Calculated properties

compound  symmetry  case  functional  bandgap of the input band structure (HSE06 with spin-orbit coupling, negative if the bands overlap) [eV]
GaCdSbTe  R3m, rhombohedral  temperature: 300, bands: hse06, doping: 20  r²SCAN's bands fitted to HSE06's (with spin-orbit coupling)  0.32
Cu<sub>3</sub>NaO<sub>2</sub>  Ibam, orthorhombic  temperature: 600, bands: hse06, doping: 21  r²SCAN's bands fitted to HSE06's (with spin-orbit coupling)  2.26
MoTiTeSeS<sub>2</sub>  P-3m1, trigonal  temperature: 300, bands: hse06, doping: 20  r²SCAN's bands fitted to HSE06's (with spin-orbit coupling)  0.06
V<sub>2</sub>O<sub>5</sub>  P4<sub>2</sub>/mbc, tetragonal  temperature: 900, bands: hse06, doping: 19  r²SCAN's bands fitted to HSE06's (with spin-orbit coupling)  2.74
CdAs<sub>2</sub>  I4<sub>1</sub>22, tetragonal  temperature: 900, bands: hse06, doping: 19  r²SCAN's bands fitted to HSE06's (with spin-orbit coupling)  0.93
ZrTeS  C2/m  temperature: 600, bands: hse06, doping: 20  r²SCAN's bands fitted to HSE06's (with spin-orbit coupling)  0.14
Hf<sub>2</sub>NiS<sub>4</sub>  C2/m, monoclinic  -  r²SCAN's bands fitted to HSE06's (with spin-orbit coupling)  -0.41
beta-HgS  F-43m, cubic  -  r²SCAN's bands fitted to HSE06's (with spin-orbit coupling)  0.37